CuMnO3 (P-1), element: Mn by PBEsol+U+V -> mean Hubbard parameter U from linear-response calculations 7.49 eV, linear-response inter-site V averaged over the ligands 1.17 eV, d character of the VBM (PBEsol+U+V) 10 %
Nb2Co3Ni (P63/mmc) by DFT-r2SCAN -> maximum local moment m_max 1.79 Bohr magnetons, magnetic polarization J 0.96 T, modulus of the electron spin polarization P(E_F) 5 %, magnetic energy difference ΔE = E_other − E_FM (lowest-energy other order) 26 meV per magnetic atom
Li3SiBO5 (P1) by DFT-r2SCAN -> volume per atom 8.7 Å3/atom
PuNb2O6 (Pmc21) by PET-OMat, harmonic, on a structure that the potential relaxed and DFT didn't -> lowest Γ-point optical phonon frequency from a machine-learned potential (negative if imaginary) 68 1/cm, highest Γ-point phonon frequency without LO-TO splitting (machine-learning potential) 773 1/cm, lowest phonon frequency at cell-doubling wavevectors from a machine-learning potential (negative if imaginary) 32 1/cm, largest imaginary phonon frequency from a machine-learning potential (given as negative, 0 if none) 0 1/cm, maximum phonon frequency (machine-learning potential) 773 1/cm, mean phonon frequency ⟨ω⟩ (MLIP) 301 1/cm
NaI·2H2O (P-1) by r2SCAN+rVV10 -> total magnetic moment per atom 0.00 μ_B/atom
Y2Te3 (C2/m) by r2SCAN+rVV10 -> formation energy -1.62 eV per atom
Th2O2NH (P-4m2) by DFT-r2SCAN -> compression modulus 170 GPa
CsO3 (P21/m) by DFT-r2SCAN -> formation energy -0.66 eV per atom
NaAcTc2O6 (Cmcm) by r2SCAN+rVV10 -> theoretical density 7.34 g/cc, E_compound − E_competing phases -20 meV/atom, cohesive energy E_c 5.88 eV per atom
ZrSnF6 (Fm-3m) by DFT-PBE -> formation energy -3.19 eV per atom
CuFeCl4 (P-42c) by a study of an altermagnet's splitting in HSE06 (with r2SCAN+U's k-mesh correction) (remark: from a coarse k-mesh) -> HSE06-calculated average altermagnetic (AM) splitting of opposite-spin bands 0.044 eV
CsInO2 (R-3m) by r2SCAN+rVV10 -> rigidity modulus 48 GPa, elastic modulus 125 GPa
Li2Be5H12 (I-4) by DFT-PBE -> total magnetic moment per atom 0.00 μ_B/atom
Gd2Mg3Tl3 (Cmmm) by DFT-r2SCAN -> theoretical E_g 0.00 eV
MnFe3SiN5 (Cc) by DFT-r2SCAN -> total magnetic moment per atom 0.00 μ_B/atom
GeReO4 (C2/m) by DFT-r2SCAN -> total magnetic moment per atom 0.00 μ_B/atom
Na3AgO (Pm-3m) by DFT-r2SCAN -> theoretical density 3.30 g/cc, E_compound − E_competing phases 117 meV/atom, cohesive energy E_c 2.51 eV per atom
NaNbF6 (Fm-3m) by DFT-HSE06 -> theoretical E_g 7.78 eV
CoMnSiO4 (Cc) by r2SCAN+U -> formation energy -2.29 eV per atom
PuPt3 (Pm-3m) by DFT-PBE -> theoretical density 19.12 g/cc, E_compound − E_competing phases 2 meV/atom, cohesive energy E_c 5.68 eV per atom, DOS at E_F 1.97 per eV per atom
Na2ZnCl4 (I-4) by r2SCAN+rVV10 -> volume per atom 27.4 Å3/atom
Ti2MoSn (Fm-3m) by DFT-r2SCAN -> theoretical E_g 0.00 eV
MnFeCo4P2 (P4/nmm) by DFT-r2SCAN -> total magnetic moment per atom 1.62 μ_B/atom
LiLuBr2Cl2 (P2/c), gap: HSE06, wavelength: 589, thickness: 500 by an independent-particle absorption spectrum (r2SCAN+rVV10, shifted to HSE06's gap) -> theoretical offset of the absorption edge above E_g 0.21 eV, variation of the optical absorption onset with polarisation 0.27 eV, abs. coeff. (589 nm) 0.00 per μm, theoretical maximum solar cell efficiency for a film 500 nm thick 0.0 %, refractive index at 589 nm 1.87, Δn at 589 nm 0.068
Ba2Mg(BO3)2 (R-3m) by DFT-HSE06 -> theoretical E_g 6.55 eV
Be3Fe2Zr3O12 (Ia-3d) by r2SCAN+U -> total magnetic moment per atom 0.00 μ_B/atom
Ba2SrWO6 (Fm-3m) by DFT-r2SCAN -> formation energy -2.97 eV per atom
CsBa2LuPa2O9 (P-3m1) by DFT-r2SCAN -> total magnetic moment per atom 0.00 μ_B/atom
SrBiO2Cl (P4/mmm) by r2SCAN+rVV10 -> theoretical density 6.18 g/cc, cohesive energy E_c 4.50 eV per atom
wurtzite MgTe by DFT-r2SCAN -> electronic part of the relative permittivity at the r²SCAN level 4.95
K2LiVO4 (C2221) by DFT-HSE06 -> theoretical E_g 5.54 eV
Ba3Nb4O12 (P4/mmm) by DFT-r2SCAN -> total magnetic moment per atom 0.00 μ_B/atom